compound & space group & case & functional & remark & result \\
\hline
Cd12Zn3PdTe16 & I-42m & - & r²SCAN+rVV10 & - & bulk modulus 44 GPa \\
(010)-oriented Cu3AsSe3S surface & Cm & - & r²SCAN & on (010), nearest to Se & barrier to splitting adsorbed CH4 in r2SCAN 2.01 eV; barrier to splitting gaseous CH4 in r2SCAN 1.932 eV; transition-state energy for splitting CH4 in r2SCAN 1.93 eV \\
Tl3InS2 & P31m & - & r²SCAN+rVV10 & - & formation energy -0.4 eV/atom \\
SrTh3N4 & P6_3/mmc & non-spin-polarized & r²SCAN & - & density 9.82 g/cm³; cohesive energy 6.46 eV/atom; states at Fermi level 0.283 per eV per atom \\
wolframite-type scandium orthotantalate & - & - & r²SCAN+rVV10 & - & electrons' distance to the next band at their edge 0.02 eV; holes' least distance to the next band, among the states near their edge 0.00 eV; hole mass in the lightest direction 2.58 mₑ; hole mass in the heaviest direction 6.68 mₑ; distance from the holes' edge to the other spin's 0.00 eV; holes' distance to the next band at their edge 0.24 eV \\
Mg2SnGeN4 & Pmn2_1 & Cu(i) center & the study of a defect (r²SCAN, against HSE06's band edges) & - & defect's formation energy in mid-gap, under the growth that favours it 2.72 eV; interstitial's formation energy in mid-gap, from its element 2.72 eV \\
BaAl2Se4 & Cccm & - & r²SCAN+rVV10 & - & formation energy -1.5 eV/atom \\
Ca3Bi2Te6 & R-3m & - & vdW-DF-cx & without spin-orbit coupling & calculated band gap 0.8 eV \\
(10-14)-oriented CaHfN2 surface & R-3m & - & r²SCAN+rVV10 & - & semilocal electron affinity 2.71 eV; semilocal ionisation energy 3.54 eV \\
YMoC2 & Pnma & (101) surface & RPBE & - & adsorption energy of H by RPBE -0.99 eV; adsorption energy of N by RPBE -0.74 eV; adsorption energy of H less that of N by RPBE -0.25 eV \\
La2Rh4Sb3 & Cmce & - & r²SCAN & - & calculated band gap 0.0 eV \\
Cs3PrO3 & C2/m & - & r²SCAN0 & - & density 4.91 g/cm³; energy above competing phases 69 meV/atom \\
Hg3CdTe4 & P-43m & start: HSE06 & G0W0 from HSE06 & - & least direct gap by G0W0 from HSE06 0.43 eV; excess of the least direct gap over the band gap by G0W0 from HSE06 0.00 eV \\
Zr7SiO16 & P1 & - & r²SCAN & - & shear modulus 62 GPa; Young's modulus 163 GPa \\
Hf2Zr2Al3 & P6/mmm & - & r²SCAN & - & formation energy -0.5 eV/atom \\
Zr2Co3Ga & P6_3/mmc & - & r²SCAN & - & density 8.09 g/cm³; energy above competing phases 45 meV/atom; cohesive energy 5.07 eV/atom; states at Fermi level 0.48 per eV per atom \\
PdGe2 & Pnnm & - & r²SCAN & - & bulk modulus 113 GPa \\
SiTeS & P2_1/c & - & the single-layer tool (HSE06, on r²SCAN+rVV10's structure) & - & band gap of a free layer in HSE06 2.90 eV \\
Zn2Si2As3P & C2 & - & r²SCAN+rVV10 & - & shear modulus 51 GPa; Young's modulus 128 GPa \\
Zn3(BO3)(PO4) (zinc borate phosphate) & Pna2_1 & - & DD-r²SCANH with spin-orbit coupling & - & excess of the least direct gap over the band gap by DD-r2SCANH 0.20 eV \\
antifluorite magnesium methanide & - & - & r²SCAN & no self-trapped carrier was found & hole self-trapping energy 0.00 eV \\
(30-1)-oriented GaZr6N3 surface & P2_1/m & - & r²SCAN & - & work function 3.9 eV \\
(101)-oriented η6-Cu5Sn4 surface & - & - & r²SCAN & - & work function 4.4 eV \\
W2FeB2 & Immm & - & r²SCAN & the magnetic order is undecided & largest atomic moment 1.61 μB; magnetisation 0.00 T; size of the spin polarisation at Fermi level 0.00 %; lead of parallel spins over the best other order -2 meV per magnetic atom \\